When Al3Ga2P4Sb (Cm) is calculated with DFT (PBE), the hole mass (harmonic mean over directions) is 0.330 m_e and the energy of mixing from Ga5P4Sb and Al5P4Sb in the Imm2 structure is 8.982 meV/atom.
When a neutral missing Li atom (v_Li) (8-fold site) in rhombohedral Li-Ag-In compound Li₂AgIn₂ (R3m) (35-atom simulation cell, with respect to the elemental phases) is calculated with DFT (PBE), the formation energy is 0.5 eV.
When the (11-20) surface of hexagonal titanium tantalum silicide (TiTaSi₂) (P-6m2) (t_film = 5.8 Å) is calculated with DFT (PBE), the density of states within about 0.2 eV of the Fermi level is 0.757 states/eV per atom.
When NaCl (Fm-3m) is measured, the band gap is 8.5 eV (NaCl structure, approximate value). We ran DFT (PBE) on rock-salt NaCl (Fm-3m) and found that its computed band gap is 5.0 eV.
When the (11-20) surface of rhombohedral hafnium titanium cobalt antimonide (HfTiCo₂Sb₂) (R3m) (t_film = 8.4 Å) is calculated with hybrid DFT (HSE06), the electron affinity is 3.7 eV.
When a (1 1 0)-oriented B2 FeCo surface (t_film = 4.0 Å) is calculated with DFT (PBEsol), the mean distance to the nearest neighbour is 2.346 Å, the distance between the film's outermost nuclei is 1.987 Å and the shortest distance between two atoms is 2.346 Å.
When monoclinic GaAlO₃ is calculated with SevenNet-0 (machine-learned potential), the formation energy is -2.5 eV/atom.
When rhombohedral Sb₂STe₂ (R3m) is calculated with PET-OMAD-S+D3(BJ) (machine-learned potential), the formation energy is -0.2 eV/atom.